First-principles data

Calculations on a two-dimensional crystal of CuCl2 (in-plane ε_xx = ε_yy = +0.5%) with GGA-PBE (remark: doubtful) yield a work function of 6.5 eV. Calculations on a sheet of ZrPbS2Se2 with GGA-PBE (remark: doubtful) yield a work function of 6.1 eV. Calculations on a two-dimensional crystal of TaS2 with GGA-PBEsol yield a work function of 5.1 eV. With PBE+D3(BJ)+U, we obtain for a two-dimensional crystal of CuSnO2 (uniaxial Δa/a_0 = +2%, with a the shortest lattice vector) a work function of 5.3 eV. With GGA-PBEsol, we obtain for a two-dimensional crystal of TiMo2Te6 (remark: doubtful) a work function of 4.7 eV. With rev-vdW-DF2, we obtain for a two-dimensional crystal of MoReSe4 (uniaxial Δa/a_0 = +1.5%, with a the shortest lattice vector) a work function of 4.4 eV. With HSE, we obtain for a sheet of HfMoTe4 (remark: doubtful: the k-mesh, or the interpolation on it, may be too coarse) a work function of 5.6 eV. Calculations on a sheet of NbWS4 (+1% uniaxial strain in its plane, at right angles to a shortest lattice vector) with GGA-PBE yield a work function of 5.9 eV. With GGA-PBEsol, we obtain for a two-dimensional crystal of VSnS4 a work function of 5.9 eV. With GGA-PBE, we obtain for a sheet of ZrTiSn2S8 (-3% biaxial strain in its plane) a work function of 6.2 eV. Calculations on a two-dimensional crystal of Ni2SeTe with RPBE (remark: doubtful) yield a work function of 4.9 eV. Calculations on a two-dimensional crystal of GeGa2Se4 with LDA (remark: doubtful) yield a work function of 5.2 eV.